Simulation summary

- fluorinated (-111) surface of monoclinic ZrO2 with 18.0 F atoms per nm², ligand transfer F* + AlH(CH3)2 → H* + AlF(CH3)2, which hands H to a top Zr atom (originally bonded to 5 F and 3 O), surface area of 1.33 nm² per cell: RPBE//r2SCAN+rVV10 (remark: r2SCAN+rVV10 missed its lab check on barriers; a higher saddle may lie on the way; a lower path may exist; the saddle may be that of another motion; the starting site has a lower form; the surface is metastable, as it has a lower form) activation energy from the adsorbed state 0.45 eV, transition-state energy vs. reactants at infinite separation -0.12 eV, backward barrier from the adsorbed product state 0.18 eV
- amorphous GaF3, ligand transfer F* + Si(CH3)4 → CH3* + SiF(CH3)3, which hands CH3 to a top Ga atom (originally bonded to 5 F), surface area of 1.39 nm² per cell: RPBE//r2SCAN+rVV10 (remark: r2SCAN+rVV10 missed its lab check on barriers; one site of one small amorphous model) activation energy from the adsorbed state 1.31 eV, transition-state energy vs. reactants at infinite separation 1.57 eV, backward barrier from the adsorbed product state 1.21 eV
- α-quartz SiO2(0001), geminal silanol coverage 9.7 nm⁻², reaction O-H* + InMe3 → O-InMe2* + CH4 (first ligand exchange), A = 1.44 nm² per surface cell: ωB97M-V//r2SCAN+rVV10 (remark: r2SCAN+rVV10 missed its lab check on barriers) activation energy from the adsorbed state 0.68 eV, saddle-point energy relative to the separated reactants -0.06 eV, backward barrier from the adsorbed products 2.08 eV, energetic span of the reaction path, desorption included (largest rise from any state to a later one) 0.68 eV
- LiF(100), ligand transfer F* + Si(CH3)4 → CH3* + SiF(CH3)3, which hands CH3 to a top Li atom (originally bonded to 5 F), surface area of 1.18 nm² per cell: r2SCAN+rVV10 (remark: this method missed its lab check on barriers; a lower path may exist) activation energy from the adsorbed state 2.96 eV, transition-state energy vs. reactants at infinite separation 2.64 eV, backward barrier from the adsorbed product state 0.01 eV
- Ge(100)-(2×1), with one Br on each dimer atom, etch step (*Ge)2GeBr2 + HBr(g) → (*Ge)GeBr3 + *GeH (HBr breaking the Ge-Ge back bond; once the site has reacted with 1 HBr), 1.28 nm² cell: HSE06-D3(BJ)//r2SCAN+rVV10 (remark: r2SCAN+rVV10 missed its lab check on barriers; a higher saddle may lie on the way; includes the strain of a crowded layer) activation energy from the adsorbed state 1.70 eV, relative TS energy (separated reactants = 0) 1.41 eV, back-reaction barrier 1.59 eV, effective barrier (largest energy rise from an earlier to a later state along the pathway) 1.70 eV
- clean Si(001)-2×1, reaction C (second layer) + Si (top layer) → C (top layer) + Si (second layer) (direct exchange between the top two layers; the two bonded atoms swap places directly, with no adatom or vacancy to help), 2.36 nm² cell: RPBE//r2SCAN+rVV10 (remark: not checked against measurements; a bare dimer is flat rather than buckled in some state; a structure isn't fully relaxed; its electronic state is in doubt; the reference surface relaxed to a lower form) reaction barrier, largest energy increase from a minimum to a saddle 1.89 eV, backward barrier, largest climb from a minimum to a saddle 2.25 eV
- β-Si3N4(0001) with 6.0 NH2 and 6.0 NH per nm², reaction Ta-N-H* + BCl3 → Ta-N-BCl2* + HCl (next cycle's ligand exchange; following N-H* + TaCl5 → N-TaCl4* + HCl and then N-TaCl4* + NH3 → N-TaCl3(NH2)* + HCl and then N-TaCl3(NH2)* + NH3 → N-TaCl2(NH2)2* + HCl and then N-TaCl2(NH2)2* + NH3 → N-TaCl(NH2)3* + HCl and then N-TaCl(NH2)3* + NH3 → N-Ta(NH2)4* + HCl; the grafted Ta is bonded to one NH of the surface), 1.50 nm² cell: rev-vdW-DF2//r2SCAN+rVV10 (remark: r2SCAN+rVV10 missed its lab check on barriers) activation energy from the adsorbed state 0.91 eV, relative energy of the TS (separated reactants = 0) -1.09 eV, Eb,rev from an intermediate state 0.77 eV, overall barrier for reaction and desorption, taken as the largest uphill energy difference from any earlier to any later state 1.44 eV
- Si(100)-2×1 with the dangling bond of every dimer atom saturated by one Cl, etch step (*Si)2(*SiCl)CCl + HCl(g) → (*Si)2CHCl + *SiCl2 (HCl breaking the C-Si dimer bond; C in place of the reacting Si atom), simulation cell of 1.18 nm²: HSE06-D3(BJ)//r2SCAN+rVV10 with a ωB97M-V cluster correction (remark: r2SCAN+rVV10 missed its lab check on barriers; a lower path may exist) activation energy from the adsorbed state 2.11 eV, relative TS energy (separated reactants = 0) 1.96 eV, back-reaction barrier 3.38 eV, effective barrier (largest energy rise from an earlier to a later state along the pathway) 2.11 eV
- β-ZrF4(100) with one added ZrF4 unit, ligand transfer F* + Si(CH3)4 → CH3* + SiF(CH3)3, which hands CH3 to the added Zr atom (originally bonded to 6 F), 1.54 nm² cell: RPBE//r2SCAN+rVV10 (remark: r2SCAN+rVV10 missed its lab check on barriers; a lower path may exist) activation energy from the adsorbed state 1.37 eV, transition-state energy vs. reactants at infinite separation 2.10 eV, backward barrier from the adsorbed product state 1.28 eV, effective barrier including desorption, defined as the largest rise from any state to a later state 2.10 eV
- hydroxylated α-Al2O3(0001) surface bearing 15.3 bridging OH per nm², reaction O-H* + Ti(C5Me5)(OMe)3 → O-Ti(C5Me5)(OMe)2* + MeOH (first ligand exchange), in-plane supercell area of 1.37 nm²: HSE06-D3(BJ)//r2SCAN+rVV10 (remark: r2SCAN+rVV10 missed its lab check on barriers) activation energy from the adsorbed state 1.30 eV, relative energy of the TS (separated reactants = 0) 0.10 eV, overall barrier for reaction and desorption, taken as the largest uphill energy difference from any earlier to any later state 1.30 eV
- otherwise clean GaN(10-10), reaction GeH4(g) + NH2* → NH(GeH3)* + H2(g) (exchange with a surface group; the two bonds swap partners) at a surface Ga atom, a neighbouring N bears H, 1.32 nm² cell: r2SCAN+rVV10 (remark: not checked against measurements) transition-state energy relative to an intermediate 0.97 eV, saddle-point energy relative to the separated reactants -0.12 eV, barrier for the back reaction out of an intermediate 0.88 eV
- HfF4(100), ligand transfer F* + BCl3 → Cl* + BFCl2, which hands Cl to a top Hf atom (originally bonded to 6 F; already with 1 Cl in place of as many F), surface area of 1.52 nm² per cell: r2SCAN+rVV10 (remark: this method missed its lab check on barriers; no saddle was found) activation energy from the adsorbed state 0.55 eV
- free sheet of graphene, etch step O2(g) → 2 O (each on 2 C) (O2 breaking its O-O bond), surface area of 1.30 nm² per cell: rev-vdW-DF2//r2SCAN+rVV10 (remark: not checked against measurements; a lower path may exist) activation energy from the adsorbed state 3.07 eV, transition-state energy vs. reactants at infinite separation 2.96 eV, transition-state energy relative to the final state, ETS − EFS 1.32 eV, overall activation energy, taken as the largest climb from any state to a later one 3.07 eV
- (01-12) surface of α-AlF3 at its pentacoordinate site, ligand transfer F* + CCl4 → Cl* + CFCl3, which hands Cl to a top Al atom (originally bonded to 5 F), surface area of 1.92 nm² per cell: rev-vdW-DF2//r2SCAN+rVV10 (remark: r2SCAN+rVV10 missed its lab check on barriers; the saddle may be that of another motion) activation energy from the adsorbed state 0.63 eV, transition-state energy vs. reactants at infinite separation 0.12 eV, Ea,reverse relative to an intermediate 0.24 eV
- clean AlN(10-10) surface, reaction GeH4(g) → GeH3* + H* (dissociative adsorption; GeH3 goes to the Al atom and H to the N atom) at two top atoms that face each other across a trough (bare Al and bare N), A = 1.23 nm² per surface cell: RPBE//r2SCAN+rVV10 (remark: r2SCAN+rVV10 missed its lab check on barriers) activation energy from the adsorbed state 0.40 eV, saddle-point energy relative to the separated reactants 0.33 eV, reverse barrier height Eb,rev 1.70 eV
- SiOCN glass (H atomic fraction 11%, model stoichiometry Si40O40N18C10H14), reaction Si-N + H2S → Si-SH + H-N of one molecule with one Si-N bond, for the bond with the lowest-lying transition state identified: rev-vdW-DF2 on r2SCAN+rVV10 geometries (remark: barely checked against measurements; the glass is a bond-switching model; probably about 0.2 eV too low, to judge by coupled cluster on molecules; the attacked bond doesn't fully break) ETS − E(lowest state of the molecule beside the bond) 0.65 eV